{"compound": "surface-hydroxylated m-ZrO2(-111) (4.5 OH_br/nm²)", "system": "C atom (bonded to 2 H and 2 C; one of 2 alike) of intact adsorbed BuOH, θ = 0.75 nm⁻²", "method": "HSE06 ΔSCF on r2SCAN+rVV10 geometries", "remark": "its lab check passed, but had no case like this; a bond of the surface opens", "EB(C 1s) (adsorbate-free surface E_vac = 0, calibrated to one experimental line) [eV]": 289.98}
{"compound": "clean monoclinic HfO2(-111) surface", "system": "Cl atom (bonded to Si; one of 3 alike) of intact adsorbed Si2Cl6, θ = 0.76 nm⁻²", "method": "PBEsol ΔSCF on r2SCAN+rVV10 geometries", "remark": "its lab check passed, but had no case like this; at best metastable, as a reacted form is lower", "EB(Cl 2p3/2) (adsorbate-free surface E_vac = 0, calibrated to one experimental line) [eV]": 204.73}
{"compound": "aluminum nitride (AlN)", "system": "Na replacing Al, charge 0, spin 1, about Cs symmetry, nucleus: N with 3 Al at 1.88 to 1.91 Å and 1 Na at 2.21 Å, with the most spin, mean of 2 alike", "method": "DFT-HSE06", "principal component of A(¹⁴N) with the smallest absolute value [MHz]": -7.75, "¹⁴N principal hyperfine coupling constant (middle by magnitude) [MHz]": -7.84, "¹⁴N HFC tensor principal value of greatest magnitude [MHz]": 46.0, "core-polarization contribution to the ¹⁴N isotropic hyperfine coupling constant [MHz]": -17.8}
{"compound": "the reaction Rh(hfac)(CO)2(g) + AlH3(N(CH3)3)(g) → Rh(s) + AlH2(hfac)(g) + N(CH3)3(g) + 2 CO(g) + 1/2 H2(g)", "system": "hfac: hexafluoroacetylacetonate", "method": "r2SCAN+rVV10//rev-vdW-DF2", "remark": "this method missed its lab check, putting depositions too far uphill", "electronic contribution to the reaction energy [eV]": 0.34, "reaction Gibbs energy at 200 °C with all gaseous species at partial pressures of 1 bar [eV]": -1.51, "reaction Gibbs energy at 300 °C with all gaseous species at partial pressures of 1 bar [eV]": -1.86, "reaction Gibbs energy at 400 °C with all gaseous species at partial pressures of 1 bar [eV]": -2.21}
{"compound": "isolated Pd adatom at the B-type step (triangular microfacet) on Zn(0001)", "method": "transition-state theory on PBEsol with r2SCAN+rVV10's prefactor", "remark": "the same calculation in r2SCAN+rVV10 missed its lab check on barriers; the adatom is metastable, as it's lower once it enters or rearranges the surface", "rate constant k(25 °C) per path for descent of the step by hopping [s⁻¹]": 18000, "rate constant k(100 °C) per path for descent of the step by hopping [s⁻¹]": 730000, "rate constant k(250 °C) per path for descent of the step by hopping [s⁻¹]": 4.9e+07, "rate constant k(400 °C) per path for descent of the step by hopping [s⁻¹]": 5.1e+08}
{"compound": "GaSb (space group F-43m) doped with 2.7×10²⁰ cm⁻³ Te occupying 1.56% of the Sb sublattice", "system": "ordered neutral dopants, r2SCAN+rVV10 lattice parameters of the pristine host, spin-orbit coupling neglected", "method": "LAK on r2SCAN geometries", "remark": "not checked against measurements", "number of free electrons per dopant atom": 1}
{"compound": "tungsten silicide (WSi2)", "space_group": "I4/mmm", "system": "interstitial Ge (Ge_i) diffusion", "method": "PBEsol on r2SCAN geometries", "remark": "not checked against measurements", "migration barrier within the (001) plane [eV]": 2.25, "migration barrier in all three dimensions [eV]": 2.97}
{"compound": "a free-standing (101) film of 8 cation layers cut from polar orthorhombic (Pca21) Hf0.5Zr0.5O2", "system": "polar axis c, Hf and Zr in alternate planes, with 3 HF taken up on each face per 37 Å² cell", "method": "PBEsol on r2SCAN+rVV10 geometries", "remark": "not checked against measurements; it may have no barrier to the lower form; sensitive to the arrangement of H; only metastable", "electron potential energy in vacuum outside the positive polar surface minus that outside the negative one [eV]": -2.29}
{"compound": "pre-reaction complex of the gas-phase ligand exchange WH3(O)F + AlH3 → WH4(O) + AlH2F", "system": "spin singlet", "method": "PW6B95-D3(BJ)//ωB97X-D3(BJ) (ωB97X-V for some structures)", "remark": "not checked against measurements", "enthalpy relative to the separated reactants at 298 K [kJ/mol]": -134.3}
{"compound": "SiO2(101) (α-cristobalite, single SiOH: 4.9 nm⁻²)", "system": "Bi atom (in C6H18BiClSbSi2; bonded to Cl and Sb, and to O of the surface) of the adsorbed product of the step O-BiCl2* + Sb(SiMe3)3 → O-BiCl(Sb(SiMe3)2)* + SiMe3Cl (earlier: BiCl3 binds at O-H and loses Cl as HCl), θ = 0.61 nm⁻²", "method": "r2SCAN ΔSCF on r2SCAN+rVV10 geometries", "remark": "not checked against measurements; the product may have lower forms", "Bi 4f7/2 CLS in the initial-state approximation, relative to Bi bonded to 3 Cl in an isolated BiCl3 molecule [eV]": -0.91}
{"compound": "cubic ZnS (F-43m) with Br on 1.56% of the S sites (4.0×10²⁰ cm⁻³)", "system": "periodic array of neutral dopants, at the undoped r2SCAN lattice, no spin-orbit coupling", "method": "TASK on r2SCAN geometries", "remark": "the same calculation in HSE06 missed its lab check", "computed change in Eg with doping (host-like valence edge to host-like conduction edge) [eV]": -0.043}
{"compound": "reaction Al(N(CH3)2)F2* → Al(N(CH3)2)F* + F* on Al-terminated D023-ZrAl3(110)", "method": "harmonic transition-state theory on RPBE//rev-vdW-DF2", "log10 of the forward rate constant in s⁻¹ at 200 °C": 9.0, "log10 of the forward rate constant in s⁻¹ at 300 °C": 9.7, "log10 of the forward rate constant in s⁻¹ at 400 °C": 10.3, "log₁₀(k_−1/s⁻¹), reverse step, per site with θ = 1 for each reacting adsorbate, T = 300 °C": 11.0, "log10 of the reaction probability per incident gas molecule at 300 °C": 0.0}